Calculated properties

Compound, Symmetry, Method, Remark, Result
platinum(II) sulfate, No. 15, r2SCAN, -, average volume per atom 14.3 Å3/atom
aluminum orthovanadate, No. 82, r2SCAN+U, -, theoretical energy band gap 3.85 eV
NiGe(BO3)2, No. 148, r2SCAN+U, -, formation energy E_f of the most favorable swap defect between two different elements 2.43 eV
Fe8Ga (01-13) surface, No. 164, r2SCAN, -, γ_surf 2.33 J/m^2
ZnMnO3, No. 148, r2SCAN, the magnetic order is undecided, net magnetic moment μ 0.60 μB per atom
ordered K0.5Li0.5ScTe2, No. 166, r2SCAN+rVV10, -, average volume per atom 28.8 Å3/atom
LiCuBeAl2S5, No. 4, "r2SCAN, without spin-orbit coupling, over all directions", -, electron band mass 0.70 m_e
Ti12Al7Si17, No. 38, PBEsol, -, average volume per atom 14.4 Å3/atom
Sr3SbAs, No. 62, r2SCAN+rVV10, -, formation energy per atom -1.29 eV per atom
Ba3Ta2VO9, No. 164, r2SCAN, -, net magnetic moment μ 0.00 μB per atom
Bi2Ge2S5, No. 164, vdW-DF3-opt2, -, net magnetic moment μ 0.00 μB per atom
Bi8W7Se6S20, No. 143, r2SCAN+rVV10, -, average volume per atom 24.0 Å3/atom
HgGa2Se2, No. 166, r2SCAN, -, CB to CB+1 separation ΔE at the CBM k-point 1.46 eV; minimum energy spacing between the highest and second-highest valence bands near the band edge 1.12 eV; minimum eigenvalue of the hole effective-mass tensor 0.13 m_e; hole effective mass in the heaviest direction 2.41 m_e; depth of the highest opposite-spin valence state below the valence band maximum 0.00 eV; vertical energy spacing from the valence band edge to the next band below 1.22 eV
La3SiN, No. 221, r2SCAN, -, average volume per atom 25.2 Å3/atom
LiTi20TaC12O11, No. 157, PBEsol, -, formation energy per atom -1.76 eV per atom
La3Mg4Cd4Hf2Ta3O24 (11-1) surface, No. 1, r2SCAN, -, γ_surf 1.40 J/m^2